Calculated properties

[r2SCAN+rVV10] Bi2SnTe4 (R-3m, no. 166): ρ = 7.30 g/cm³, E_compound − E_competing phases = -4 meV atom⁻¹, crystal binding energy relative to isolated atoms = 2.91 eV atom⁻¹; vs expt.: density 7.49 g/cm³ (trigonal, calculated from lattice parameters)
[r2SCAN] ScNiIr5SnB (Imm2, no. 44): net magnetic moment μ = 0.12 μB per atom
[r2SCAN] Tl2NiF6 (F-43m, no. 216): ρ = 6.64 g/cm³, crystal binding energy relative to isolated atoms = 3.61 eV atom⁻¹
[r2SCAN+rVV10] Mn11As4Te5 (Cmme, no. 67): V/N = 24.0 A^3/atom
[r2SCAN] ordered W4.75Mo0.25Si (Pmmm, no. 47): K0 = 297 GPa
[r2SCAN+rVV10] RhZn3Sb3 (P-31m, no. 162): formation energy from the elements = 0.04 eV atom⁻¹
[r2SCAN+DMFT at 600 K with a fixed double counting] CrTiN (P4/nmm, no. 129), double counting: fixed, bands: r2scan, kelvin: 600: share of the density of states projected onto magnetic ions at the poorer gap edge in dynamical mean-field theory (0 if there is no gap or a wide band sets it) = 0.00 %
[HSE06] AlSbO4 (P-421m): computed energy gap = 3.66 eV
[r2SCAN] CrFePtCu (P-1, no. 2): V/N = 13.3 A^3/atom
[r2SCAN+rVV10] Nb3S4 (R-3): formation energy from the elements = -1.07 eV atom⁻¹
[r2SCAN] Mo3Al4B2 (C2, no. 5): formation energy from the elements = -0.25 eV atom⁻¹
[r2SCAN] LiCa4B3N6 (Im-3m, no. 229): formation energy from the elements = -1.34 eV atom⁻¹